DFT results

MoTeBr (space group P-1, No. 2) / HSE06+D3 / mean atomic volume 23.1 Å3/atom
Sr2CaC3S (space group P21, No. 4) / BEEF-vdW / mean atomic volume 20.2 Å3/atom
CuAu-ordered copper aluminium diselenide / HSE06 hybrid DFT / magnetization M 0.00 μ_B/atom
barium iron tantalate (space group P4/mmm, No. 123) / r2SCAN meta-GGA / electron DOS mass 1.34 m_0 / m*_e along the lightest axis 0.31 m_0 / splitting between the lowest and next conduction bands at the conduction band minimum 0.51 eV / density of states effective mass of holes m_dh 2.84 m_0 / minimum eigenvalue of the hole effective-mass tensor 0.47 m_0 / splitting between the top two valence bands at the VBM 1.05 eV